According to r2SCAN, CsTcP (P4/nmm) (remark: the magnetic order is undecided) has a total magnetic moment per atom of 0.0 μB per atom.
According to r2SCAN, orthorhombic YFe4Ge2 (Pnnm, #58) has a volume of 15 A^3/atom.
Experimentally, MgV2O6 (C2/m) has a formation enthalpy of -2208.3 kJ/mol (298 K). According to r2SCAN, brannerite-type magnesium metavanadate has a heat of formation of -2.7 eV atom⁻¹.
According to HSE06, RbAgHg2I6 (P1) has a calculated smallest valence-to-conduction band separation at the same k-point of 2.50 eV.
At the PBE level, cubic Pd7Pt (Fm-3m, #225) shows a heat of formation of 0.0 eV atom⁻¹.
At the PBE level, Er2MgTe4 (Fd-3m) (remark: 4f moments left out) shows a total magnetic moment per atom of 0.0 μB per atom.
According to r2SCAN, Ca2Co4GaP3 (Amm2) has a volume of 15 A^3/atom.
According to r2SCAN+rVV10, LiFeSi (P21/m) has a total magnetic moment per atom of 0.0 μB per atom.
According to r2SCAN+rVV10, monoclinic HfTi2N3Cl3 (P2/c, #13) has a total magnetic moment per atom of 0.0 μB per atom.
According to r2SCAN+U+rVV10, trigonal Mn5Cl8 (P-3m1, #164) has a crystallographic density D_x of 3.16 g/cm3 and a signed distance to the hull of all other phases (positive above) of 67 meV per atom.
At the r2SCAN level, KIn2 (Imma) shows a volume of 32 A^3/atom.
At the r2SCAN+rVV10 level, CsRbNb2O6 (Amm2) shows a volume of 14 A^3/atom.
According to r2SCAN+rVV10 with independent particles and G0W0's gap, at 589 nm, monoclinic magnesium indium selenide (C2/m, #12) (gap: G0W0, wavelength: 589, thickness: 500) has a n at 589 nm (for ħω < direct E_g) of 2.63 and a birefringence at 589 nm (if below the direct band gap) of 0.075.
According to r2SCAN, tetragonal NiHfN2 (P4/mmm, #123) has a crystallographic density D_x of 10.47 g/cm3, a cohesive energy per atom of 6.14 eV atom⁻¹ and a density of states at the Fermi level of 0.225 per eV per atom.
According to HSE06, Li5CuSe3 (P3m1) has a calculated smallest valence-to-conduction band separation at the same k-point of 2.73 eV and a crystallographic density D_x of 3.58 g/cm3.
According to r2SCAN, trigonal Mg3Ni4Bi3 (P3m1, #156) has a total magnetic moment per atom of 0.0 μB per atom.